Q: What does DD-r²SCAN + one-dimensional multiphonon theory with HSE06 coupling give for B(Ga)-Li(Ga) in hexagonal gallium nitride (net spin 1 μB at charge -1 and 0 μB at charge -2) (remark: depends on where the coupling is taken; such values missed their lab check badly, and real capture can be far faster)?
A: The electron trapping cross-section at room temperature, direct multiphonon mechanism, trap charge -1 before capture is 4.6e-24 cm².

Task: estimate the r²SCAN + one-dimensional multiphonon theory with HSE06 coupling result for Zn on Ga's site next to a vacancy of As in zinc-blende GaAs in F-43m (net spin 1 μB at charge +1 and 0 μB at charge 0, in a metastable form at charge 0) (remark: one charge is never the lowest (negative U); one vibration describes it poorly; one charge would lose its carrier to a band; from an extrapolated curve; such values missed their lab check badly, and real capture can be far faster).
Answer: direct MPE hole capture cross section at room temperature (initial charge 0) 5.8e-19 cm²

Task: estimate the HSE06 + one-dimensional multiphonon theory result for Ga on Hf's site next to a vacancy of O in HfZrO4 in Pc (on the O site with 2 Hf + 1 Zr neighbours at a mean 2.11 Å, net spin 0 μB at charge +1 and 1 μB at charge 0, in a metastable form at charge +1) (remark: one charge is never the lowest (negative U); from an extrapolated curve; near or past the s-wave limit, so it only shows fast capture; such values missed their lab check badly, and real capture can be far faster).
Answer: electron trapping cross-section at room temperature, direct multiphonon mechanism, trap charge +1 before capture 1.7e-14 cm², electron trapping cross-section at 150 K, direct multiphonon mechanism, trap charge +1 before capture 2.8e-14 cm², electron trapping cross-section at 450 K, direct multiphonon mechanism, trap charge +1 before capture 1.4e-14 cm², direct multiphonon rate coefficient for electron capture at room temperature into the defect with initial charge q = +1 1.5e-07 cm³/s and Ea of the electron capture cross section around 300 K, defect initially in charge state +1 -0.02 eV

Q: What does HISS + one-dimensional multiphonon theory with HSE06 coupling give for C on Si's site in beta-Si3N4 in P63/m (net spin 1 μB at charge -1 and 0 μB at charge -2) (remark: one charge is never the lowest (negative U); from an extrapolated curve; other routes probably dominate; such values missed their lab check badly, and real capture can be far faster)?
A: The direct MPE hole capture cross section at room temperature (initial charge -2) is 4.9e-20 cm².

Task: estimate the r²SCAN + one-dimensional multiphonon theory with HSE06 coupling result for F(O)-Va(Ga) in β-gallium oxide in No. 12 (on the Ga site with 4 O neighbours at a mean 1.84 Å and the O site with 3 Ga neighbours at a mean 1.91 Å, net spin 1 μB at charge -1 and 0 μB at charge -2, in a metastable form at charge -1) (remark: such values missed their lab check badly, and real capture can be far faster).
Answer: electron trapping cross-section at room temperature, direct multiphonon mechanism, trap charge -1 before capture 4.5e-20 cm²

Q: What does DD-r²SCAN + one-dimensional multiphonon theory with HSE06 coupling give for F(i)-F(i) in IGZO (InGaZnO4) in No. 10 (with its cations ordered, net spin 1 μB at charge -1 and 0 μB at charge -2, in a metastable form at charge -2) (remark: one charge is never the lowest (negative U); other routes probably dominate; such values missed their lab check badly, and real capture can be far faster)?
A: The electron trapping cross-section at room temperature, direct multiphonon mechanism, trap charge -1 before capture is 5e-18 cm².

Task: estimate the HISS + one-dimensional multiphonon theory with HSE06 coupling result for Cr(Ti) in tetragonal strontium titanate in No. 140 (net spin 1 μB at charge +1 and 2 μB at charge 0) (remark: the carrier changes its orbital on the way; depends on the cell's size; may include a distortion of the host itself; from an extrapolated curve; such values missed their lab check badly, and real capture can be far faster).
Answer: direct MPE hole capture cross section at room temperature (initial charge 0) 3e-15 cm²

Task: estimate the HISS + one-dimensional multiphonon theory with HSE06 coupling result for Na(In) in c-indium oxide (on the In site with 6 O neighbours at a mean 2.19 Å, net spin 1 μB at charge +1 and 0 μB at charge 0) (remark: the same atoms are lower as another defect; the carrier changes its orbital on the way; other routes probably dominate; such values missed their lab check badly, and real capture can be far faster).
Answer: electron trapping cross-section at room temperature, direct multiphonon mechanism, trap charge +1 before capture 8.7e-18 cm²